First-principles data

According to GGA-PBEsol, a neutral Sn vacancy in Sr3Ru4Sn4 (space group I-42m) (33-atom cell, from the pure elements) has a defect formation enthalpy ΔHf of 3.1 eV.
According to LDA, the neutral Niᵢ defect in NiPdK₂H₆ (space group P3̄m1, trigonal) (30-atom cell, chemical potentials of the pure elements) (remark: doubtful: it includes the strain energy of another functional's geometry) has a defect formation enthalpy ΔHf of 1.1 eV.
At the HSE06+D3(BJ) level, the neutral v_{Cl} defect in InSbCl₆ (space group P312, trigonal) (24-atom cell, chemical potentials of the pure elements) (remark: doubtful: it includes the strain energy of another functional's geometry) shows a defect formation enthalpy ΔHf of 2.8 eV.
At the GGA-PBEsol level, a neutral B interstitial in ScZnGa5 (space group P4/mmm) (28-atom cell, from the pure elements) (remark: doubtful: two programs disagree under PBEsol) shows a defect formation enthalpy ΔHf of 1.2 eV.
According to r2SCAN+D3(BJ), a neutral Br vacancy (site 4 of 6) in CsLi2YBr6 (space group P1) (30-atom cell, from the pure elements) (remark: doubtful: it includes the strain energy of another functional's geometry) has a defect formation enthalpy ΔHf of 4.5 eV.
According to HSE06, the neutral v_{Zr} defect (site 2 of 2) in GaCuZr (space group Imm2, orthorhombic) (24-atom cell, chemical potentials of the pure elements) (remark: doubtful: it includes the strain energy of another functional's geometry) has a defect formation enthalpy ΔHf of 3.4 eV.
At the vdW-DF-cx level, the neutral v_{Au} defect (site 1 of 4) in Sn₂InAg₅Au₄ (space group P3m1, trigonal) (48-atom cell, chemical potentials of the pure elements) (remark: doubtful: it includes the strain energy of another functional's geometry) shows a defect formation enthalpy ΔHf of 1.2 eV.
According to MACE-MPA-0 (machine-learned potential), the neutral v_{Ni} defect (site 1 of 2) in Ni₂Nb (space group P6₃/mmc, hexagonal) (Ni-rich case, periodic cell with 36 atoms) has a defect formation enthalpy ΔHf of 1.6 eV.
At the r²SCAN level, the neutral Alᵢ defect in AlTi₄AsN₂ (space group P6̄m2, hexagonal) (32-atom cell, chemical potentials of the pure elements) shows a defect formation enthalpy ΔHf of 1.9 eV.
At the r²SCAN level, the neutral Tl_{Ba} defect in NbTlBa₂O₆ (space group R3̄, rhombohedral) (30-atom cell, chemical potentials of the pure elements) shows a defect formation enthalpy ΔHf of 6.4 eV.
At the LDA level, the neutral Biᵢ defect in BiZr₈ (space group I4/mmm, tetragonal) (Zr-rich case, periodic cell with 27 atoms) (remark: doubtful: it includes the strain energy of another functional's geometry) shows a defect formation enthalpy ΔHf of 3.2 eV.
According to r²SCAN, the neutral v_{Al} defect (next to 4 Al, 2 Ru and 8 Ti) in Al₂Ru₃TaTi₄ (space group P4mm, tetragonal) (40-atom cell, chemical potentials of the pure elements) has a defect formation enthalpy ΔHf of 1.7 eV.
At the GGA-PBEsol level, the neutral Oᵢ defect in CoRaTeO₆ (space group P312, trigonal) (27-atom cell, chemical potentials of the pure elements) shows a defect formation enthalpy ΔHf of 2.4 eV.
According to BLYP, a neutral Al vacancy in Zn3Al (space group P4/mmm) (32-atom cell, Al-rich) (remark: doubtful: it includes the strain energy of another functional's geometry) has a defect formation enthalpy ΔHf of -0.6 eV.
According to PET-OMAD-S (machine-learned potential), the neutral Sn_{Se} defect (site 7 of 8) in a sheet of SnTaZr₂Se₈ (36-atom cell, chemical potentials of the pure elements) has a defect formation enthalpy ΔHf of 1.3 eV.
At the HSE06 level, a neutral F interstitial in Cs2Tl3Br5 (space group C2/m) (30-atom cell, from the pure elements) (remark: doubtful: it includes the strain energy of another functional's geometry) shows a defect formation enthalpy ΔHf of -1.1 eV.
According to r2SCAN+rVV10, the neutral Cᵢ defect in Ni₄Ru (space group I4/m, tetragonal) (Ru-rich case, periodic cell with 30 atoms) has a defect formation enthalpy ΔHf of 0.8 eV.
According to optPBE-vdW, a neutral Ga-on-In antisite (site 2 of 2) in In3GaN4 (space group R-3m) (32-atom cell, from the pure elements) has a defect formation enthalpy ΔHf of -0.3 eV.
According to r²SCAN, a neutral Zn-on-Cd antisite (next to 1 S and 3 Te) in Cd3ZnSTe3 (space group Amm2) (32-atom cell, from the pure elements) has a defect formation enthalpy ΔHf of 0.0 eV.
According to GGA-PBEsol, the neutral Al_{Sb} defect in Al₂GaAs₂Sb (space group Imm2, orthorhombic) (30-atom cell, chemical potentials of the pure elements) has a defect formation enthalpy ΔHf of 2.3 eV.
At the PET-OMat-S (machine-learned potential) level, the neutral v_{Hf} defect (next to 12 Al and 4 Hf) in Al₈WHf₃ (space group Cm, monoclinic) (36-atom cell, chemical potentials of the pure elements) shows a defect formation enthalpy ΔHf of 2.9 eV.
According to HSE06, the neutral v_{Fe} defect in Ni₃Pt₃Fe₂ (space group I4₁22, tetragonal) (32-atom cell, chemical potentials of the pure elements) (remark: doubtful: it includes the strain energy of another functional's geometry) has a defect formation enthalpy ΔHf of 1.6 eV.
At the HSE06 level, the neutral v_{Te} defect (site 1 of 3) in Hg₆SSe₂Te₃ (space group P1, triclinic) (36-atom cell, chemical potentials of the pure elements) (remark: doubtful: it includes the strain energy of another functional's geometry) shows a defect formation enthalpy ΔHf of 1.5 eV.
According to r2SCAN+SOC, the neutral Ga_{Ge} defect in Ga₃La₃Ge (space group Imm2, orthorhombic) (35-atom cell, chemical potentials of the pure elements) (remark: doubtful: it includes the strain energy of another functional's geometry) has a defect formation enthalpy ΔHf of 0.3 eV.